First-principles data

AlI3* → AlI2* + I* on Al3Ta(110), Al-terminated, 3.6 N(CH3)2 nm⁻² precoverage, 1.4 nm² cell by harmonic transition-state theory on r2SCAN+rVV10//rev-vdW-DF2 (remark: the same calculation in rev-vdW-DF2 missed its lab check on clean surfaces' barriers; the layer rearranges into a higher form than its reference, and a lower one may exist; it may split as it lands; no saddle, and the path may rise further; may be too fast, as any rise to the separated fragments isn't counted) → log10(kf/s⁻¹) at 200 °C 2.1, log10(kf/s⁻¹) at 300 °C 3.9, log10(kf/s⁻¹) at 400 °C 5.1
O vacancy near the amorphous La2O3/amorphous HfO2 interface, 3.5 Å into the amorphous La2O3 from interface 1, at a site bonded to 4 La by HSE06 hybrid DFT (remark: one site in one model; a metastable level; the glass itself may hold the carrier; includes a wider rearrangement of the stack; not converged with the cell's size; this method missed its lab check) → ε(0/-1) − E_VBM, a-HfO2 5.29 eV, energy from the 0/-1 transition level up to the amorphous HfO2 CBM 0.27 eV